DFT results

1. (0001) face of beta-Si<sub>3</sub>N<sub>4</sub> carrying 6.0 NH<sub>2</sub> sites and 6.0 NH sites per nm², band of the N-H stretch of hydrogen-bonded NH2 bonded to Hf and Si (one mode per cell) at the reacting site before the step N-HfCl3* + NH3 → N-HfCl2(NH2)* + HCl (earlier: HfCl4 binds at N-H and loses Cl as HCl), in-plane cell area of 1.5 nm²: r2SCAN+rVV10 (remark: such values missed their lab check in r2SCAN+rVV10; rough for a hydrogen-bonded group) Morse estimate of the anharmonic vibrational wave number 3144 cm⁻¹
2. Q³ α-cristobalite SiO<sub>2</sub>(101) surface (4.9 SiOH nm⁻²), band of the O-H stretch of hydrogen-bonded OH bonded to Si (one mode per cell) at the reacting site before the step O-HfCl3* + tBuOH → O-HfCl2(OtBu)* + HCl (earlier: HfCl4 binds at O-H and loses Cl as HCl), in-plane cell area of 1.6 nm²: r2SCAN+rVV10 (remark: such values missed their lab check in r2SCAN+rVV10; rough for a hydrogen-bonded group) Morse estimate of the anharmonic vibrational wave number 3417 cm⁻¹